DFT results

* Li3EuBi2S6 (C2/m): DFT-r2SCAN formation energy -1.18 eV/atom
* monoclinic MgMoSe4 (P2/c): DFT-PBEsol formation energy -0.44 eV/atom
* monoclinic BiSbSTe2 (P2/m): SCAN+rVV10 formation energy -0.20 eV/atom
* monoclinic K2InBr5 (C2): DFT-HSE06 formation energy -1.49 eV/atom
* rhombohedral HfNbSiN (R3m): DFT-PBEsol formation energy -0.92 eV/atom
* WZrSi2 (Imm2): r2SCAN+D3(BJ)-ATM+SOC formation energy -0.19 eV/atom
* orthorhombic InBiO4 (Cmmm): r2SCAN+D3(BJ) formation energy -1.34 eV/atom
* tetragonal Cd2SnSiSb4 (I-4): SevenNet-l3i5 (machine-learned potential) formation energy 0.00 eV/atom
* cubic HfIn3N4 (Pm-3m): r2SCAN+SOC formation energy -0.26 eV/atom
* rhombohedral Ge3Si (R-3m): DFT-HSE06 (remark: doubtful: it includes the strain energy of another functional's geometry) formation energy 0.01 eV/atom
* Ti5NbC3 (P31m): PET-OMAD-S (machine-learned potential) formation energy -0.69 eV/atom
* trigonal BaSn2S3 (P-3m1): DFT-r2SCAN formation energy -1.02 eV/atom
* IrRh3P4S4 (R3): DFT-PBEsol formation energy -0.85 eV/atom
* monoclinic In3AlPNSb2 (Pm): DFT-HSE06 formation energy -0.14 eV/atom
* rhombohedral Rb3K2AgSb2 (R-3m): mBEEF formation energy -0.50 eV/atom
* tetragonal Ti2Ru (P4/mmm): DFT-PBEsol formation energy -0.51 eV/atom
* cubic NbV3C4 (Pm-3m): PET-OMAD-S (machine-learned potential) formation energy -0.49 eV/atom
* rhombohedral CoNbO3 (R-3): DFT-PBEsol (remark: not the ground state) formation energy -1.83 eV/atom
* tetragonal MgGaAl (I4mm): MS-B86bl formation energy -0.04 eV/atom
* tetragonal ZnPdAu6 (I4/mmm): DFT-HSE06 formation energy -0.16 eV/atom
* monoclinic Ir2Ag5 (C2/m): BLYP formation energy 0.29 eV/atom
* rhombohedral Ba2NiLi (R3m): AM05 (remark: doubtful: it includes the strain energy of another functional's geometry) formation energy 0.14 eV/atom
* tetragonal MgSc2Zr (P4mm): r2SCAN-L formation energy 0.00 eV/atom
* tetragonal MnZn6CoN2 (I4/mmm): PET-OMat-S (machine-learned potential) formation energy 0.22 eV/atom
* CaCu2Al3 (P6/mmm): vdW-DF2 formation energy -0.38 eV/atom
* HfPdGa (P-6m2): DFT-PBEsol formation energy -0.71 eV/atom
* trigonal InGe2SbSe5 (P3m1): optB88-vdW formation energy -0.35 eV/atom
* BaSrMg2 (P4/mmm): DFT-HSE06 formation energy -0.05 eV/atom
* rhombohedral Zr3Si3N8 (R-3m): DFT-PBEsol formation energy -1.10 eV/atom
* In3BN2P2 (P-4m2): PET-OMAD-S (machine-learned potential) formation energy 0.02 eV/atom
* tetragonal SrMgPdGe2 (I-4m2): DFT-HSE06 formation energy -0.65 eV/atom
* orthorhombic SrCu3S2O2 (Amm2): TM (remark: doubtful: it includes the strain energy of another functional's geometry) formation energy -0.71 eV/atom